DFT results

Crystal; Space group; Case; Theory; Remark; Result
amorphous InGaZnO4 surface with an OH density of 6.9 nm⁻²; -; "HfCl4 adsorbed on a full inhibitor layer of (dimethylamino)trimethylsilane (bound by SiMe3(NMe2) + H* → SiC3H9* + C2H7N; 3.4 per nm²), lateral cell area: 1.16 nm²"; optB88-vdW//r2SCAN+rVV10; "not checked against measurements; one patch of a glass that a learned potential made; the slab has a lower form"; molecular adsorption energy (negative if bound) -0.49 eV
otherwise H-covered 3C-SiC(001)-2×1; -; band of the C-C stretch of CH bonded to C and Si (one mode per cell) at the reacting site after the step C2H2(g) → C2H2* (at the two atoms of one dimer (bare Si and bare Si)), lateral cell size 1.5 nm²; DFT (PBEsol); the product may have lower forms; harmonic wavenumber 1456 cm-1
a 6-atom Ni cluster on bare α-Al2O3(0001); -; lowest form found, unreacted with the surface; r2SCAN+rVV10; "this method missed its lab check; the flat form isn't level"; "binding energy per atom against isolated adatoms (positive if bound) 1.39 eV; energy to detach one atom as an isolated adatom 1.84 eV; energy per atom relative to the bulk metal 1.42 eV; binding energy per atom against free atoms (positive if bound) 3.43 eV; energy to split into adsorbed clusters of 4 and 2 atoms 2.77 eV; energy to split into adsorbed clusters of 3 and 3 atoms 3.18 eV"
single Ni atom on freestanding graphene with an alternating N/O-substituted divacancy of 4 rim atoms; -; -; RPBE on r2SCAN+rVV10 geometries; the same calculation in r2SCAN+rVV10 missed its lab check; "binding energy (at its deepest site, against the free atom, positive if bound) 3.02 eV; energy relative to an adatom on the pristine sheet (at its deepest site) -2.26 eV"
amorphous SiO2 with 4.1 OH per nm²; -; "reaction O-H* + Hf(NEtMe)4 → O-Hf(NEtMe)3* + HNEtMe (Hf(NEtMe)4 = tetrakis(ethylmethylamido)hafnium) at a full inhibitor layer of acetic acid (bound by AcOH + OH* → C2H3O2* + H2O; 3.4 per nm²), 1.45 nm² cell, gas at 10 Pa"; transition-state theory on optB88-vdW//r2SCAN+rVV10; "not checked against measurements; from a constrained structure, not a true saddle; one patch of a glass that a learned potential made; the slab has a lower form; with estimated vibrations"; "log10 of the net rate per site in s⁻¹, ignoring competing reactions (150 °C) -0.2; log10 of the net rate per site in s⁻¹, ignoring competing reactions (250 °C) -1.7; log10 of the net rate per site in s⁻¹, ignoring competing reactions (350 °C) -2.7"
an O vacancy with added 2 F near the interface of orthorhombic Hf0.5Zr0.5O2(100) on amorphous SiO2; -; 0.3 Å into the orthorhombic Hf0.5Zr0.5O2 from interface 1; r2SCAN meta-GGA; "one site in one model; the defect moves or rebonds away from this site; the same calculation in HSE06 missed its lab check"; transition level above valence band of orthorhombic Hf0.5Zr0.5O2 (+2/+1) 0.14 eV
an isolated pair of neutral He and Tl atoms; -; lowest electronic state found, classical scattering by the repulsive part of the potential, He striking Tl at rest, by laboratory energy; scalar-relativistic r2SCAN; not checked against measurements; "nuclear stopping cross section (at 102 eV) 7.40 eV Å²; nuclear stopping cross section (at 306 eV) 11.3 eV Å²; nuclear stopping cross section (at 1020 eV) 16.2 eV Å²; nuclear stopping cross section (at 3059 eV) 19.3 eV Å²"
dissociative electron attachment to gas-phase CH2(SiCl3)2 producing SiCl3CH2⁻ and SiCl3; -; parent molecule: bis(trichlorosilyl)methane; B2GP-PLYP-D3(BJ)//ωB97X-D3(BJ); not checked against measurements; thermochemical threshold energy at 0 K 1.83 eV
Al(CH3CH(CH2)CH3)(CH2CHCH2) on the Al/Ni-terminated NiAl(110) surface; -; -; rev-vdW-DF2; this method missed its lab check; formation energy (against Al(s), CH4(g) and H2(g)) 4.32 eV
Cu; Fm-3m, No. 225; freestanding 1.86-nm-thick (111)-oriented thin film, 9 atomic layers thick, [1-21] transport direction, T = 300 K; RPBE on rescaled r2SCAN geometries; not checked against measurements; "ballistic conductance per width (Fermi level shifted by -0.2 eV) 25.3 G₀/nm; ballistic conductance per width (Fermi level shifted by -0.1 eV) 25.6 G₀/nm; ballistic conductance per width (Fermi level shifted by +0.1 eV) 26.0 G₀/nm; ballistic conductance per width (Fermi level shifted by +0.2 eV) 26.2 G₀/nm"
third transition state of H3PO4 attack on the silicon nitride model cluster Si(NHSiH3)(NH2)2-NHSiH3 in aqueous solution (Si–N cleavage pathway); -; "3 further explicit waters, etchant at 1 mol/L, associative path; at this point: Si-N breaks"; B3LYP-D4/C-PCM; -; "Si-N distance (bond to the leaving group) 2.695 Å; magnitude of the imaginary frequency 96 cm-1"
In-Ga-Zn oxide (amorphous, 2:2:1 metal atomic ratio); -; O atom (bonded to 1 In and 2 Ga at 1.88 to 2.11 Å), quenched, defect-free, sample ID 7; LAK on r2SCAN geometries; "such values missed their lab check; a learned potential made the glass"; quadrupole coupling C_Q of ¹⁷O 4.28 MHz
reaction Mo(N(CH3)2)4* → Mo(N(CH3)2)3* + N(CH3)2* on Mo(110) precovered with 3.4 C2H5 per nm²; -; simulation cell of 1.75 nm² in the surface plane; harmonic transition-state theory on optB88-vdW//rev-vdW-DF2; "the same calculation in rev-vdW-DF2 missed its lab check on clean surfaces' barriers; may be too fast, as any rise to the separated fragments isn't counted"; "log10 of the forward rate constant in s⁻¹ (200 °C) 8.3; log10 of the forward rate constant in s⁻¹ (300 °C) 9.2; log10 of the forward rate constant in s⁻¹ (400 °C) 9.8; log10 of the reaction probability per collision from the gas (300 °C, if the layer doesn't block it) 0.0"
reaction CH3CCl3(g) → CCl3(g) + CH3(g); -; parent molecule: 1,1,1-trichloroethane; CCSD(T)//ωB97X-D3(BJ); not checked against measurements; bond dissociation energy at 0 K 3.68 eV
ZrF4 (β polymorph), (100) surface; -; reaction Zr* + 4 F* + 4 HI(g) → Zr vacancy + ZrI4(g) + 4 HF(g) at a top Zr atom (originally bonded to 6 F), lateral cell area of 1.54 nm²; r2SCAN+rVV10; this method missed its lab check on which materials etch; overall reaction energy per atom removed 4.59 eV
gaseous InBr3(NHMe2); -; name: tribromo(dimethylamine)indium; binary-encounter-Bethe (BEB) theory on Hartree-Fock orbitals with an ωB97M-V threshold; not checked against measurements; "total electron-impact ionization cross section at 100 eV 22.0 Å²; total electron-impact ionization cross section at 200 eV 17.2 Å²; total electron-impact ionization cross section at 500 eV 10.0 Å²; total electron-impact ionization cross section at 1000 eV 6.07 Å²"
gas-phase dissociative ionization e⁻ + TiCl3(OSiMe3) → TiCl2(OSiMe3)⁺ (rearranged) + Cl + 2 e⁻; -; -; PBE0-D3(BJ)//ωB97X-D3(BJ); not checked against measurements; thermochemical threshold energy at 0 K 11.46 eV
zb-AlN:Be,Si with Be on 12.5% and Si on 12.5% of cation sites; -; fully relaxed, single Al36Be6Si6N48 SQS; DFT-LDA; not checked against measurements; energy relative to the wurtzite phase 4.6 meV per formula unit
MFM capacitor at 0 V (ferroelectric: Pca21 Hf0.5Zr0.5O2 (111), both electrodes: Mo (111)); -; single-domain cation-ordered film of 6 cation layers, sharp interfaces, bcc Mo electrodes strained to the film lattice, P relative to cubic fluorite; r2SCAN+rVV10; "not checked against measurements; the electrode is strained by up to 7.2%"; out-of-plane polarization in the film's middle as a share of the bulk's 114 %
HfO2 in the polar orthorhombic Pca2_1 structure with Sc replacing 6.25% of the cations and O vacancies on 1.56% (compensating) and 1.56% (uncompensated) of the O sites; -; fully relaxed, one Hf30Sc2O62 SQS, uniform switching through the tetragonal P4_2/nmc structure; DFT-LDA; not checked against measurements; "switching barrier 65.6 meV per formula unit; energy of the reversed state relative to the start, with the dopants left in place 14.1 meV per formula unit; spontaneous polarization (half the charge switched along c) 53.2 μC/cm²"
Σ3 (111)[1-10] symmetric tilt grain boundary in fluorite CoSi2; -; -; DFT (PBEsol); "not checked against measurements; may include another fault beside the boundary; a lower structure may exist; the cut leaves faces that lie above the crystal's plain ones"; work of separation 3.23 J/m²
Pt; Fm-3m, No. 225; pure shear stress on the (001) plane in the [100] direction; r2SCAN meta-GGA; a lower, probably false magnetic state was set aside; shear modulus (at small strain) 51 GPa
aqueous cleavage of the In-O bond of In(OH)2(H2O)-OIn(OH)2(H2O) (a cluster model of In2O3) by oxalic acid; -; 3 additional explicit H₂O, etchant at 1 mol L⁻¹, path starting with binding of the new group at the metal center; ωB97M-V/SMD//B3LYP-D4; "this method missed its lab check; no saddle was found, so a constrained structure stands in for it; includes the metal's uptake of water; the metal may hold too few waters; forms with a further bridge, which can be much lower, were left out"; electronic energy of the third transition state relative to the separated reactants (In-O breaks) -170.9 kJ/mol
isolated Ar⁰–Xe⁰ atom pair; -; lowest state found, E(AB) − E(A) − E(B); scalar-relativistic MP2; the same calculation in r2SCAN missed its lab check on noble gases' repulsion below 80 eV; "interaction energy (0.4 Å apart) 3139.1 eV; interaction energy (0.45 Å apart) 2293.0 eV; interaction energy (0.5 Å apart) 1727.7 eV; interaction energy (0.6 Å apart) 1013.1 eV; interaction energy (0.7 Å apart) 616.0 eV; interaction energy (0.8 Å apart) 401.3 eV"
dissociative electron attachment to gas-phase Mo(CO)4(PH3) producing Mo(CO)3(PH3)⁻ and CO; -; -; PBE0-D3(BJ)//ωB97X-D3(BJ); not checked against measurements; thermochemical threshold energy at 0 K 0.51 eV
wurtzite GaN; -; Si_Ga defect, most favourable atomic arrangement for each defect charge; HSE06 hybrid DFT; not checked against measurements; "lowest principal value of the elastic dipole (positive if it expands the crystal) (charge +1, Fermi level at the valence band top) -7.9 eV; middle principal value of the elastic dipole (positive if it expands the crystal) (charge +1, Fermi level at the valence band top) -5.5 eV; highest principal value of the elastic dipole (positive if it expands the crystal) (charge +1, Fermi level at the valence band top) -5.5 eV"
amorphous In2O3; -; In atom (bonded to 5 O at 2.08 to 2.21 Å) (the highest in coupling of 3 such), defect-free, quenched sample 1; LAK on r2SCAN geometries; "such values missed their lab check, which had only other elements; a learned potential made the glass"; quadrupole coupling C_Q of ¹¹⁵In 182 MHz
gaseous (hexafluoroacetylacetonato)(vinyltrimethylsilane)copper (Cu(hfac)(vtms)); -; "C atom (bonded to 3 H and Si; one of 3 alike), molecule in isolation"; r2SCAN on r2SCAN+rVV10 geometries; -; "Bader charge of C (ground state) -0.67 e; Bader charge of C (with the core hole, counting its charge) -1.38 e; range of the initial-state C 1s shifts over the like atoms (highest less lowest) 0.23 eV"
first transition state in the aqueous cleavage of the Sn-N bond of Sn(OH)3-NHSn(OH)3 (a cluster model of the oxidised surface of a nitride of Sn) by H3PO4; -; "3 further explicit waters, etchant at 1 mol/L, a path on which the metal first binds the new group; at this point: Sn-O forms"; ωB97M-V/SMD//B3LYP-D4; -; "Sn-N Wiberg bond order (bond to the leaving group) 0.56; intrinsic atomic orbital charge on the central Sn 1.94 e; intrinsic atomic orbital charge on the leaving N -0.93 e; Sn-O Wiberg bond order (forming bond) 0.12"
In-Ga-Zn oxide (amorphous, 2:1:1 metal atomic ratio); -; Ga atom (bonded to 4 O at 1.82 to 1.85 Å), quenched, defect-free, sample ID 4; LAK on r2SCAN geometries; "such values missed their lab check; a learned potential made the glass"; quadrupole coupling C_Q of ⁷¹Ga -7.5 MHz
gaseous Ir(MeCp)(C2H4); -; name: (ethylene)(methylcyclopentadienyl)iridium; ωB97M-V//ωB97X-D3(BJ); not checked against measurements; "vertical ionization energy 7.02 eV; adiabatic ionization energy 6.68 eV; vertical electron affinity 0.47 eV; adiabatic electron affinity 0.82 eV; anion vertical detachment energy 1.04 eV"
an isolated pair of neutral Na and Fe atoms; -; lowest electronic state found, head-on collision, by centre-of-mass energy; scalar-relativistic MP2; not checked against measurements; "distance of closest approach (at 1000 eV) 0.4151 Å; distance of closest approach (at 3000 eV) 0.2696 Å"